DFT results

With HSE06, we obtain for HgAs2 [Pna21] a V/N of 27.5 Å³ per atom.

With HSE06, we obtain for Cd2ZnRh4Fe [P4/mmm] (in the unit cell of FeRh4ZnIn2) a computed E_gap of 0.00 eV.

Calculations on In2AuCu2Co [P-4m2] with MACE-MPA-0 (machine-learned potential) yield an elastic stiffness c44 of 12.59 GPa, a Poisson's ratio (Voigt–Reuss–Hill average) of 0.393, a polycrystalline longitudinal elastic wave velocity vl of 3.415 km/s, an isotropic aggregate VS of 1.433 km/s and a Debye temperature ΘD from the average sound velocity of 188.0 K.

With PBEsol, we obtain for Al4NiCoRu2 [P4mm] (in the unit cell of Ru2PtNiAl4) an elastic stiffness c33 of 289.5 GPa, an elastic stiffness c44 of 102.2 GPa, a Poisson's ratio (Voigt–Reuss–Hill average) of 0.253, a polycrystalline longitudinal elastic wave velocity vl of 6.381 km/s, an isotropic aggregate VS of 3.670 km/s and a Debye temperature ΘD from the average sound velocity of 514.8 K.